Simulation summary

GdBrCl (#186) by HSE06 → calculated Eg (direct) 1.93 eV